Calculated properties

Experimentally, unstrained TiAl3 (phase not stated) has a band gap of 0 eV (metallic, no gap). When L12 TiAl3 (space group Pm-3m) (+1.5% shear strain between [110] and [001]) is calculated with HSEsol, the calculated band gap is 0.0 eV.
We ran HSE06 on CuMnAs (space group P4/nmm) (-1% biaxial strain in the (001) plane) (remark: not the ground state; doubtful: it relaxed to a cell whose proportions differ from the given one's by over 8%) and found that its calculated band gap is 0.0 eV.
When tetragonal YTiGe (space group No. 129) is calculated with MS0, the calculated band gap is 0.0 eV.
Measurements on unstrained BP (F-43m) find a band gap of 2.0 eV (298 K). We ran B1WC on zinc-blende BP (space group No. 216) (+2% uniaxial strain along [110]) and found that its calculated band gap is 1.8 eV.
We ran HSE06 on tetragonal NaCa2AsO (space group No. 123) and found that its calculated band gap is 1.7 eV.
When rhombohedral TeS2 (space group No. 166) is calculated with HSE06+D3, the calculated band gap is 0.8 eV.
When monoclinic ordered Ga0.5Al0.5N (space group No. 10) is calculated with evGW@r2SCAN, the calculated band gap is 3.6 eV.
We ran DD-RSH-CAM on rhombohedral LiBiTe2 (space group No. 166) and found that its calculated band gap is 1.5 eV.